| crystal | system | functional | remark | result |
|---|---|---|---|---|
| an N vacancy near the interface of SiO2 on GaN(1-100) | 4.4 Å into the GaN from interface 1, at a site bonded to 4 Ga | HSE | one site in one model; this method missed its lab check | E(+1/0) − E_V, with E_V of amorphous SiO2 3.84 eV; E_CBM(a-SiO2) − ε(+1/0) 3.64 eV; thermodynamic charge-state transition energy (0/-1) from the valence band top of GaN 3.09 eV; E_C − E_t (0/-1, GaN) 0.12 eV; E(0/-1) − E_V, with E_V of amorphous SiO2 3.98 eV; E_CBM(a-SiO2) − ε(0/-1) 3.49 eV |
| near-interface V_Si at SiO2/relaxed Si0.5Ge0.5(001) | 1.8 Å into the Si0.5Ge0.5 from interface 2, at a site bonded to 1 Ge + 1 O + 2 Si | HSE | one site in one model; not converged with the cell's size; this method missed its lab check | E(-1/-2) − E_V, with E_V of amorphous SiO2 4.95 eV; E_CBM(a-SiO2) − ε(-1/-2) 2.52 eV |
| Si vacancy close to the Si(001)/SiO2 interface in model no. 3 | 4.9 Å into the Si from interface 1, at a site bonded to 4 Si | HSE | one site in one model; a nearby site is lower; a lower state of another sort isn't counted; a broken-symmetry spin state; this method missed its lab check | E(0/-1) − E_V, with E_V of amorphous SiO2 4.08 eV; E_CBM(a-SiO2) − ε(0/-1) 3.40 eV |
| a regular Si atom (as a self-trapping site) near the interface of amorphous HfO2 on amorphous SiO2 | 2.9 Å into the amorphous SiO2 from interface 1, at a site bonded to 4 O | HSE | one site in one model; one charge is only metastable; a nearby site is lower; not converged with the cell's size; this method missed its lab check | E(-1/-2) − E_V, with E_V of amorphous SiO2 6.48 eV; E_CBM(a-SiO2) − ε(-1/-2) 0.99 eV |
| H_i near the SiO2/Si0.75Ge0.25(110) interface, Si0.75Ge0.25 strained to Si | 4.3 Å into the amorphous SiO2 from interface 1, bonded to 1 Si at charge +1, bonded to 1 Si at charge -1 | HSE | one site in one model; one charge is only metastable; its rebonding leaves an atom further out short of a bond; this method missed its lab check | E(0/-1) − E_V, with E_V of amorphous SiO2 3.12 eV; E_CBM(a-SiO2) − ε(0/-1) 4.35 eV |
| substitutional Sn_Si near the interface of SiO2 on a Si3N4 substrate | 1.2 Å into the amorphous SiO2 from interface 2, at a site bonded to 1 N + 3 O | HSE | one site in one model; this method missed its lab check | E(-1/-2) − E_V, with E_V of amorphous SiO2 5.17 eV; E_CBM(a-SiO2) − ε(-1/-2) 2.30 eV |